Within r2SCAN, with independent particles, Ba2Ni2I [P-6m2] is found to have a film extinction coefficient at 248 nm of 0.91 and a Re(ñ) of the film at 248 nm of 1.89.
Within r2SCAN+U with the gap of HSE06, with independent particles, NiIn₂GeO₆ [P2₁/c] is found to have a film extinction coefficient at 248 nm of 0.31 and a Re(ñ) of the film at 248 nm of 2.39.
Hg₄Te₃S [Pmn2₁] was studied in r2SCAN+rVV10, with independent particles, where its film extinction coefficient at 248 nm equals 1.12 and its Re(ñ) of the film at 248 nm equals 2.21.
In₆TeO₁₂ [R-3] was studied in r2SCAN with the gap of HSE06, with independent particles, where its film extinction coefficient at 248 nm equals 0.34 and its Re(ñ) of the film at 248 nm equals 2.22.
Cu₂NiSnO₄ [P2/m] was studied in r2SCAN with the gap of HSE06, with independent particles, where its film extinction coefficient at 248 nm equals 1.40 and its Re(ñ) of the film at 248 nm equals 2.69.
Ge2TeS [R-3m] was studied in r2SCAN with the gap of HSE06, with independent particles, where its film extinction coefficient at 248 nm equals 2.61 and its Re(ñ) of the film at 248 nm equals 0.74.
Within r2SCAN, with independent particles, Sc2HfSe4 [C2/m] is found to have a film extinction coefficient at 248 nm of 1.64 and a Re(ñ) of the film at 248 nm of 2.60.
P₈Te₃ [R-3m] was studied in r2SCAN+D4, with independent particles, where its film extinction coefficient at 248 nm equals 2.62 and its Re(ñ) of the film at 248 nm equals 1.59.
Within r2SCAN, with independent particles, Mg6GaO8 [Fm-3m] is found to have a film extinction coefficient at 248 nm of 0.00 and a Re(ñ) of the film at 248 nm of 1.68.
YPdSi [Pmmn] was studied in r2SCAN, with independent particles, where its film extinction coefficient at 248 nm equals 2.12 and its Re(ñ) of the film at 248 nm equals 2.18.
Within r2SCAN, with independent particles, ThPtAg [Cmcm] is found to have a film extinction coefficient at 248 nm of 2.14 and a Re(ñ) of the film at 248 nm of 1.96.
Within r2SCAN+rVV10, with independent particles, SrAsBr [P4/nmm] is found to have a film extinction coefficient at 248 nm of 0.83 and a Re(ñ) of the film at 248 nm of 2.10.
Within r2SCAN, with independent particles, Ta₂MnAl₃ [R-3m] is found to have a film extinction coefficient at 248 nm of 2.13 and a Re(ñ) of the film at 248 nm of 2.14.
YHf₃N₄ [R-3m] was studied in r2SCAN, with independent particles, where its film extinction coefficient at 248 nm equals 0.72 and its Re(ñ) of the film at 248 nm equals 2.44.
Cr2TeO6 [P42/mnm] was studied in r2SCAN+U with the gap of HSE06, with independent particles, where its film extinction coefficient at 248 nm equals 0.25 and its Re(ñ) of the film at 248 nm equals 2.59.
Within r2SCAN, with independent particles, Ti₆In₂O [C2/m] is found to have a film extinction coefficient at 248 nm of 2.13 and a Re(ñ) of the film at 248 nm of 1.92.
Within r2SCAN+rVV10 with the gap of HSE06, with independent particles, PbGe₃Te₄ [R3m] is found to have a film extinction coefficient at 248 nm of 2.40 and a Re(ñ) of the film at 248 nm of 1.13.
Within r2SCAN+U with the gap of HSE06, with independent particles, Sr8V6O19 [C2] is found to have a film extinction coefficient at 248 nm of 0.67 and a Re(ñ) of the film at 248 nm of 2.48.
Within r2SCAN+U with the gap of HSE06, with independent particles, double perovskite Ba2MnWO6 [Fm-3m] is found to have a film extinction coefficient at 248 nm of 0.47 and a Re(ñ) of the film at 248 nm of 2.89.
Within r2SCAN, with independent particles, ZnNi₂O₄ [I4₁/amd] is found to have a film extinction coefficient at 248 nm of 1.51 and a Re(ñ) of the film at 248 nm of 2.02.
RuTaO₄ [Cmmm] was studied in r2SCAN, with independent particles, where its film extinction coefficient at 248 nm equals 0.85 and its Re(ñ) of the film at 248 nm equals 2.57.
MnPd6Zn5 [Cmmm] was studied in r2SCAN, with independent particles, where its film extinction coefficient at 248 nm equals 1.85 and its Re(ñ) of the film at 248 nm equals 1.75.
double perovskite Sr₂ZnIrO₆ [P2₁/c] was studied in r2SCAN with the gap of HSE06, with independent particles, where its film extinction coefficient at 248 nm equals 0.37 and its Re(ñ) of the film at 248 nm equals 1.83.
Sr₂FeTaO₆ [P2₁/c] was studied in r2SCAN with the gap of HSE06, with independent particles, where its film extinction coefficient at 248 nm equals 0.49 and its Re(ñ) of the film at 248 nm equals 2.73.